Computed values

| crystal | symmetry | system | functional | result |
|---|---|---|---|---|
| Pt₂Al | Pmma | - | G0W0 from r2SCAN | hot-electron lifetime at 2 eV (G0W0) 11.5 fs; G0W0 electron inelastic mean free path at 2 eV 9.0 nm; G0W0 electron inelastic mean free path at 5 eV 2.66 nm; τh at 2 eV (G₀W₀) 8.7 fs; G0W0 hole inelastic mean free path at 2 eV 1.6 nm |
| ZrGeSb | P4/nmm | - | G0W0 from r2SCAN | hot-electron lifetime at 2 eV (G0W0) 14.1 fs; G0W0 electron inelastic mean free path at 2 eV 6.8 nm; G0W0 electron inelastic mean free path at 5 eV 1.0 nm; τh at 2 eV (G₀W₀) 6.0 fs; G0W0 hole inelastic mean free path at 2 eV 3.1 nm |
| Y₂TiAl₃ | R3̄m | start: r²SCAN | G0W0 from r2SCAN | hot-electron lifetime at 2 eV (G0W0) 3.28 fs; G0W0 electron inelastic mean free path at 2 eV 0.9 nm; τh at 2 eV (G₀W₀) 3.0 fs; G0W0 hole inelastic mean free path at 2 eV 1.4 nm; G0W0 electron inelastic mean free path at 5 eV 0.4 nm |
| CaHf₃N₄ | P6₃/mmc | - | G0W0 from r2SCAN | hot-electron lifetime at 2 eV (G0W0) 6.5 fs; G0W0 electron inelastic mean free path at 2 eV 4.0 nm; G0W0 electron inelastic mean free path at 5 eV 0.81 nm; τh at 2 eV (G₀W₀) 4.9 fs; G0W0 hole inelastic mean free path at 2 eV 2.3 nm |
| Y₅Bi₄Te | I4/m | - | G0W0 from r2SCAN | hot-electron lifetime at 2 eV (G0W0) 6.8 fs; G0W0 electron inelastic mean free path at 2 eV 2.5 nm; G0W0 electron inelastic mean free path at 5 eV 1.2 nm; τh at 2 eV (G₀W₀) 14.8 fs; G0W0 hole inelastic mean free path at 2 eV 5.2 nm |
| Nb3Ir | Pm-3n | - | G0W0 from r2SCAN | hot-electron lifetime at 2 eV (G0W0) 5.9 fs; G0W0 electron inelastic mean free path at 2 eV 2.3 nm; G0W0 electron inelastic mean free path at 5 eV 0.7 nm; τh at 2 eV (G₀W₀) 6.3 fs; G0W0 hole inelastic mean free path at 2 eV 1.62 nm |
| LaLuPt | P4/nmm | - | G0W0 from r2SCAN | hot-electron lifetime at 2 eV (G0W0) 7.3 fs; G0W0 electron inelastic mean free path at 2 eV 0.6 nm; G0W0 electron inelastic mean free path at 5 eV 0.3 nm; τh at 2 eV (G₀W₀) 2.0 fs; G0W0 hole inelastic mean free path at 2 eV 0.79 nm |
| Ti₄GaC₃ | P6₃/mmc | - | G0W0 from r2SCAN | hot-electron lifetime at 2 eV (G0W0) 9.2 fs; G0W0 electron inelastic mean free path at 2 eV 2.5 nm; G0W0 electron inelastic mean free path at 5 eV 0.5 nm; τh at 2 eV (G₀W₀) 12.5 fs; G0W0 hole inelastic mean free path at 2 eV 4.3 nm |
| TaIr₄Al₃ | P4/mmm | start: r²SCAN | G0W0 from r2SCAN | hot-electron lifetime at 2 eV (G0W0) 5.7 fs; G0W0 electron inelastic mean free path at 2 eV 2.5 nm; τh at 2 eV (G₀W₀) 9.5 fs; G0W0 hole inelastic mean free path at 2 eV 4.5 nm; G0W0 electron inelastic mean free path at 5 eV 1.9 nm |
| Ti3TaC4 | Pm-3m | - | G0W0 from r2SCAN | hot-electron lifetime at 2 eV (G0W0) 10.3 fs; G0W0 electron inelastic mean free path at 2 eV 4.5 nm; G0W0 electron inelastic mean free path at 5 eV 1.5 nm; τh at 2 eV (G₀W₀) 15.5 fs; G0W0 hole inelastic mean free path at 2 eV 10.9 nm |
| CuAsTe | Pnma | - | G0W0 from r2SCAN | hot-electron lifetime at 2 eV (G0W0) 8.9 fs; G0W0 electron inelastic mean free path at 2 eV 3.05 nm; G0W0 electron inelastic mean free path at 5 eV 1.6 nm; τh at 2 eV (G₀W₀) 6.0 fs; G0W0 hole inelastic mean free path at 2 eV 1.7 nm |
| ZrRu₆P₄ | P6̄m2 | - | G0W0 from r2SCAN | hot-electron lifetime at 2 eV (G0W0) 8.9 fs; G0W0 electron inelastic mean free path at 2 eV 1.7 nm; G0W0 electron inelastic mean free path at 5 eV 0.6 nm; τh at 2 eV (G₀W₀) 5.5 fs; G0W0 hole inelastic mean free path at 2 eV 0.9 nm |